Simulation summary

With PW6B95-D3(BJ)//ωB97X-D3(BJ), we obtain for the gas-phase reaction HfCp2Cl2 + B(OH)(OSiH3)2 → Hf(OB(OSiH3)2)Cp2Cl + HCl (second reactant: a molecular model of boron's hydroxyl; surface modeled: silica) (remark: not checked against measurements; the saddle lies below the separated products) an enthalpy of the singlet transition state relative to the separated reactants at 298 K of 18.8 kJ mol⁻¹.

With r2SCAN-D4//ωB97X-D3(BJ), we obtain for the gas-phase insertion Si(CH3)3(N(CH3)2) + SiH2 → CH3N(CH3)Si(CH3)2SiH2CH3 (remark: the same calculation in ωB97M-V missed its lab check on activation energies) an enthalpy of the singlet transition state relative to the separated reactants at 298 K of -4.0 kJ mol⁻¹.

With PBE0-D3(BJ), we obtain for the gas-phase reaction PH2(nPr) → PH3 + propene (remark: not checked against measurements) a ΔH‡_298K for a single step of 280.5 kJ mol⁻¹ and a ΔS^‡ for one step at 298 K, 1 bar of 5 J/(mol K).

Calculations on the gas-phase reaction InH2Et → InH + C2H6 with ωB97M-V//PBE0-D3(BJ) (remark: not checked against measurements) yield a ΔH‡_298K for a single step of 243.9 kJ mol⁻¹, a single-step barrier height in Gibbs free energy at 298 K and 1 bar of 243 kJ mol⁻¹, a single-step barrier height in Gibbs free energy at 500 K and 1 bar of 242 kJ mol⁻¹ and a single-step barrier height in Gibbs free energy at 700 K and 1 bar of 243 kJ mol⁻¹.

With PBE0-D3(BJ)//ωB97X-D3(BJ), we obtain for the gas-phase ligand exchange TiCpCl3 + Si2H6 → TiHCpCl2 + SiH3SiH2Cl (remark: not checked against measurements) an enthalpy of the singlet transition state relative to the separated reactants at 298 K of 93.1 kJ mol⁻¹.

With r2SCAN-D4//ωB97X-D3(BJ), we obtain for the gas-phase abstraction pathway from NbCl<sub>5</sub> + CH<sub>3</sub> to NbCl<sub>4</sub> + CH<sub>3</sub>Cl (remark: the same calculation in ωB97M-V missed its lab check on activation energies) an enthalpic barrier at 298 K from infinitely separated reactants along the doublet reaction path of 5.0 kJ mol⁻¹.

Calculations on the gas-phase abstraction Ru(EtCp)(dmpd) + H → Ru(cyclo[C(CH2CH2)CHCHCHCH])(dmpd) + H2 (dmpd: 2,4-dimethylpentadienyl) with ωB97M-V//ωB97X-D3(BJ) (remark: this method missed its lab check on activation energies; the saddle lies below the separated products) yield an enthalpic barrier at 298 K from infinitely separated reactants along the doublet reaction path of 37.2 kJ mol⁻¹.

Calculations on the gas-phase ligand-exchange reaction HfI<sub>4</sub> + SiH<sub>2</sub>Cl<sub>2</sub> → HfClI<sub>3</sub> + SiH<sub>2</sub>ClI with PW6B95-D3(BJ)//ωB97X-D3(BJ) (remark: not checked against measurements) yield an enthalpy of the singlet transition state relative to the separated reactants at 298 K of 68.1 kJ mol⁻¹.

Calculations on the gas-phase reaction Sb(NMe2)3 + H2O → Sb(NMe2)2(OH) + HNMe2 with PBE0-D3(BJ) (remark: not checked against measurements; the barrier from the reactants' complex may be much higher) yield a Δ‡H (one step, 298 K, from separated reactants) of 13.7 kJ mol⁻¹ and a single-step activation entropy from isolated reactants at T = 298 K, p = 1 bar of -153 J/(mol K).

With ωB97M-V//ωB97X-D3(BJ) (ωB97X-V for some structures), we obtain for the gas-phase oxidative addition Ru(PhEt) + H2O → RuH(PhEt)(OH) (PhEt: ethylbenzene) (remark: this method missed its lab check on activation energies) a Δ‡H at 298 K (triplet PES, referenced to separated reactants) of 41.8 kJ mol⁻¹.

Calculations on the gas-phase reaction Ge(iPr)Cl3 → GeHCl3 + propene with r2SCAN-D4//PBE0-D3(BJ) (remark: not checked against measurements) yield a ΔH‡_298K for a single step of 342.1 kJ mol⁻¹.

With PW6B95-D3(BJ)//ωB97X-D3(BJ), we obtain for the gas-phase protolysis CoCp(CO)2 + HCOOH → Co(HCOO)(CO)2 + CpH (remark: the same calculation in ωB97M-V missed its lab check on activation energies) a Δ‡H at 298 K (triplet PES, referenced to separated reactants) of 61.6 kJ mol⁻¹.

With ωB97M(2)//PBE0-D3(BJ), we obtain for the gas-phase reaction SnMe3(NEt2) → SnHMe3 + EtN=CHMe (remark: not checked against measurements) a ΔH‡_298K for a single step of 247.4 kJ mol⁻¹.

With ωB97M-V//ωB97X-D3(BJ), we obtain for the gas-phase abstraction pathway from WO<sub>2</sub>Cl<sub>2</sub> + CH<sub>3</sub> to WO<sub>2</sub>Cl + CH<sub>3</sub>Cl (remark: this method missed its lab check on activation energies; the saddle lies below the separated products; strong spin-orbit coupling is left out) an enthalpic barrier at 298 K from infinitely separated reactants along the doublet reaction path of 66.2 kJ mol⁻¹.

Calculations on the gas-phase reaction Zr(iPr)4 → ZrH(iPr)3 + propene with PBE0-D3(BJ)//ωB97M-V (remark: not checked against measurements; the saddle lies below the separated products) yield a ΔH‡_298K for a single step of 105.6 kJ mol⁻¹.

Calculations on the gas-phase reaction InEt → InH + C2H4 with PBE0-D3(BJ) (remark: not checked against measurements; the saddle lies below the separated products) yield a ΔH‡_298K for a single step of 99.0 kJ mol⁻¹ and a ΔS^‡ for one step at 298 K, 1 bar of -12 J/(mol K).